Calculated properties

MgCuBe4 (F-43m) by PBEsol => density 3.44 g/cm³, energy above competing phases 62 meV/atom, states at Fermi level 0.26 per eV per atom
ordered Ge0.75Si0.25 (P3m1) by r2SCAN => density 4.64 g/cm³, energy above competing phases 25 meV/atom, cohesive energy 4.05 eV/atom
HgGa2SiSb4 (I-42m) by r2SCAN+rVV10 => density 6.10 g/cm³, energy above competing phases 68 meV/atom, cohesive energy 2.89 eV/atom
Cs2Au3Br (P-3m1) by rev-vdW-DF2 => density 7.26 g/cm³, energy above competing phases 31 meV/atom, states at Fermi level 0.22 per eV per atom
NiHf6N4 (Cmcm) by r2SCAN => density 13.39 g/cm³, energy above competing phases 4 meV/atom, cohesive energy 7.17 eV/atom, states at Fermi level 0.37 per eV per atom
ordered CaSn0.5Ge0.5Te2 (Pm) by r2SCAN+rVV10 => density 5.19 g/cm³, energy above competing phases 29 meV/atom, cohesive energy 3.77 eV/atom
Ta9RhSb2 (P-3c1) by r2SCAN+rVV10 => density 15.38 g/cm³, energy above competing phases 60 meV/atom, cohesive energy 7.39 eV/atom, states at Fermi level 0.64 per eV per atom
HgNb2O6 (Pbcn) by r2SCAN => density 6.91 g/cm³, energy above competing phases -2 meV/atom, cohesive energy 5.73 eV/atom